{"compound": "AlGa4In(010) surface", "space_group": "C2/m", "system": "9.6 Å film", "method": "PBEsol", "γ_surf [J m⁻²]": 0.57}
{"compound": "CrZn4", "space_group": "I4/m", "system": "(110) surface, 8.4 Å film", "method": "HSE06", "remark": "doubtful: it includes the strain energy of another functional's geometry", "γ_surf [J m⁻²]": 0.95}
{"compound": "PtY2(001) surface", "space_group": "Pnma", "system": "8.7 Å film", "method": "PBEsol", "γ_surf [J m⁻²]": 1.08}
{"compound": "Al5As2Sb3(010) surface", "space_group": "Cm", "system": "4.2 Å film", "method": "rev-vdW-DF2", "remark": "doubtful: it includes the strain energy of another functional's geometry", "γ_surf [J m⁻²]": 0.61}
{"compound": "ZrAl2PbO6(11-20) surface", "space_group": "P-3m1", "system": "5.2 Å film", "method": "r²SCAN", "γ_surf [J m⁻²]": 0.69}
{"compound": "Ca5Au4Ge", "space_group": "P4/mmm", "system": "(110) surface, 5.0 Å film", "method": "HISS", "remark": "doubtful: it includes the strain energy of another functional's geometry", "γ_surf [J m⁻²]": 0.60}
{"compound": "TlThTe2Br(010) surface", "space_group": "P21/m", "system": "4.4 Å film", "method": "r²SCAN", "γ_surf [J m⁻²]": 0.28}
{"compound": "NiCu2Si", "space_group": "I-4m2", "system": "(100) surface, 9.0 Å film", "method": "HSE06", "remark": "doubtful: it includes the strain energy of another functional's geometry", "γ_surf [J m⁻²]": 1.47}
{"compound": "CaScB4", "space_group": "P6/mmm", "system": "(11-20) surface, 6.3 Å film", "method": "LDA", "remark": "doubtful: it includes the strain energy of another functional's geometry", "γ_surf [J m⁻²]": 2.32}
{"compound": "Al5Ga(10-10) surface", "space_group": "P-3m1", "system": "9.9 Å film", "method": "r²SCAN", "γ_surf [J m⁻²]": 0.97}
{"compound": "CuPdHf4(110) surface", "space_group": "P4/mmm", "system": "6.7 Å film", "method": "PET-MAD-S 1.6 (machine-learned potential)", "γ_surf [J m⁻²]": 2.07}
{"compound": "NiHf2Si2(010) surface", "space_group": "C2/m", "system": "5.8 Å film", "method": "SevenNet-0 (machine-learned potential)", "γ_surf [J m⁻²]": 2.09}